{"formula": "ordered ZnS0.5Se0.5", "sg": "P3m1", "case": "Zn-site Al (site 3 of 6), 5.56% Al", "xc": "r2SCAN", "unit-cell parameter a [Å]": 3.933, "c [Å]": 19.21, "average nearest-neighbor distance at the 4-coordinate dopant site [Å]": 2.338, "relative change in volume per atom [%]": 1.530}
{"formula": "Cd3SSe2", "sg": "P-3m1", "xc": "r2SCAN", "remark": "doubtful: the average over energy may be far from the value at the Fermi level itself, and can even change the other way", "density of electronic states g(E) within roughly 0.4 eV on either side of the Fermi level [states/eV per atom]": 0.175}
{"formula": "ZrN", "sg": "P63/mmc", "case": "Zr-site Ti, 1 in 18", "xc": "PBEsol", "density of electronic states g(E) within roughly 0.4 eV on either side of the Fermi level [states/eV per atom]": 0.274}
{"formula": "NaTiO2", "sg": "R3m", "case": "neutral Ti-site vacancy, 28-atom cell", "xc": "r2SCAN", "mean outward NN displacement Δr around the defect [Å]": 0.178, "displacement d_max of the most displaced host atom [Å]": 0.491}
{"formula": "HfZr2CN2", "sg": "P3m1", "case": "N-site P (next to 3 Hf and 3 Zr), 25% P", "xc": "rSCAN", "density of electronic states g(E) within roughly 0.4 eV on either side of the Fermi level [states/eV per atom]": 0.271}
{"formula": "L12 Ni3Fe", "sg": "Pm-3m", "case": "(111) surface, 8.2 Å film", "xc": "BLYP", "remark": "doubtful: it includes the strain energy of another functional's geometry", "specific surface energy [J/m^2]": 1.69}
{"formula": "In2AlP2Sb", "sg": "Imm2", "xc": "PET-OMat-S (machine-learned potential)", "remark": "without LO-TO splitting", "highest-frequency Γ mode without LO–TO splitting [cm^-1]": 355}
{"formula": "Sn2GeSiO8", "sg": "C2/m", "xc": "PBE", "calculated bandgap energy [eV]": 1.88}
{"formula": "Cd2Hg2SeTe3", "sg": "R3m", "case": "Hg-site Al (next to 4 Te), 1 in 8", "xc": "SevenNet-l3i5 (machine-learned potential)", "substitution energy [eV]": -0.67}
{"formula": "ordered Hf0.75Zr0.25N", "sg": "Pmmm", "case": "neutral C in an interstitial position, 32-atom cell", "xc": "r2SCAN", "density of electronic states g(E) within roughly 0.4 eV on either side of the Fermi level [states/eV per atom]": 0.269}
{"formula": "ordered Ga0.75Al0.25As (010) surface", "sg": "Cm", "case": "8.2 Å film", "xc": "PBE+D3(BJ)", "conduction band minimum below the vacuum level [eV]": 3.81}
{"formula": "BaSrHfTiO6", "sg": "Pmmm", "xc": "PBEsol", "remark": "doubtful: the cell and its end members may not have kept one structure", "BaSrTi2O6–BaSrHf2O6 mixing energy (P4/mmm endmembers as reference) [meV atom⁻¹]": 10.97}
{"formula": "MgZnIn4S8", "sg": "F-43m", "xc": "SevenNet-0 (machine-learned potential)", "Voigt–Reuss–Hill shear modulus [GPa]": 19.09, "Hill Young's modulus EH [GPa]": 51.97, "largest normal-mode wavenumber at the simulation cell's Brillouin-zone center [cm^-1]": 314.2, "MgIn2S4–ZnIn2S4 mixing energy (Fd-3m endmembers as reference) [meV atom⁻¹]": 0.327, "Poisson's ratio (Voigt–Reuss–Hill average)": 0.361, "longitudinal wave speed cL in a polycrystal [km/s]": 4.556}
{"formula": "Pt3Pd2 (001) surface", "sg": "C2/m", "case": "8.7 Å film", "xc": "WC", "remark": "doubtful: it includes the strain energy of another functional's geometry", "specific surface energy [J/m^2]": 2.14}
{"formula": "MgTaNbO6", "sg": "P-421m", "case": "(100) surface, 9.5 Å film", "xc": "vdW-DF-cx", "IP [eV]": 7.80}
{"formula": "ordered In0.75Ga0.25Te", "sg": "Cmcm", "xc": "r2SCAN", "unit-cell parameter a [Å]": 12.26, "b-axis length [Å]": 7.011, "c [Å]": 12.22, "density ρ [g/cm^3]": 5.847, "average nearest-neighbor distance [Å]": 2.853, "average distance d_avg from Ga to the 4 nearest atoms [Å]": 2.660}
{"formula": "Re", "sg": "P63/mmc", "case": "neutral Re vacancy (site 1 of 2), 36-atom cell, from the pure elements", "xc": "PBE", "formation energy [eV]": 3.47}
{"formula": "HfZrTi2O8", "sg": "Imm2", "case": "(100) surface, 10.1 Å film", "xc": "MACE-MPA-0 (machine-learned potential)", "specific surface energy [J/m^2]": 0.73}
{"formula": "Ta6NbRu5Cu2", "sg": "Pm", "case": "neutral Ru-on-Cu antisite (13-fold site), 28-atom cell", "xc": "r2SCAN", "density of electronic states g(E) within roughly 0.4 eV on either side of the Fermi level [states/eV per atom]": 0.573}
{"formula": "Hf2Ti4C3N3", "sg": "Cm", "xc": "r2SCAN", "unit-cell parameter a [Å]": 16.05, "b-axis length [Å]": 3.115, "c [Å]": 5.393, "cell angle beta (conventional cell) [°]": 109.6}
{"formula": "ordered TlSe0.75S0.25", "sg": "Fmm2", "xc": "r2SCAN", "E_form [eV/atom]": -0.37}
{"formula": "ordered GaSe0.5S0.5", "sg": "P3m1", "case": "two-dimensional (2D) nanosheet, 1 layer", "xc": "LDA", "remark": "doubtful", "conduction band minimum below the vacuum level [eV]": 4.46}
{"formula": "NaCuO2", "sg": "C2/m", "case": "F substituting for O, 16.7% F", "xc": "revTPSS", "total spin moment ms of the cell [μ_B]": 1, "largest local magnetic moment (spin contribution) [μ_B]": 0.296}
{"formula": "Y2Sc2InN5", "sg": "C2/m", "xc": "PET-OMat-S (machine-learned potential)", "volume per atom [Å³/atom]": 13.1}
{"formula": "reidite (ZrSiO4)", "sg": "I41/a", "case": "(001) face, 13.3 Å film", "xc": "HSE06", "calculated minimum direct band gap [eV]": 5.808}
{"formula": "FeO (101) surface", "sg": "P42/mmc", "case": "7.4 Å film", "xc": "r2SCAN", "remark": "not the ground state; doubtful: it includes the strain energy of another functional's geometry", "specific surface energy [J/m^2]": 0.31}
{"formula": "Co2Cu", "sg": "C2/m", "xc": "MEAM (force field)", "remark": "without LO-TO splitting", "highest-frequency Γ mode without LO–TO splitting [cm^-1]": 253}
{"formula": "TaVC2", "sg": "P4/mmm", "xc": "r2SCAN", "volume per atom [Å³/atom]": 10.2}
{"formula": "face-centered cubic Pd (111) surface", "case": "18.2 Å film", "xc": "r2SCAN", "remark": "doubtful: it includes the strain energy of another functional's geometry", "specific surface energy [J/m^2]": 1.47, "measured": "Pd (fcc, Fm-3m): mean surface energy = 2.1 J/m²"}
{"formula": "LaYScTl9", "sg": "P3m1", "xc": "WC", "density of electronic states g(E) within roughly 0.4 eV on either side of the Fermi level [states/eV per atom]": 0.536}
{"formula": "ZnVF5", "sg": "C2/c", "xc": "PBEsol", "volume per atom [Å³/atom]": 12.5}
{"formula": "Ga3AlN4", "sg": "P3m1", "case": "Ge substituting for N (site 3 of 4), 1 in 16", "xc": "PBE", "remark": "doubtful: it includes the strain energy of another functional's geometry", "substitution energy [eV]": 5.19}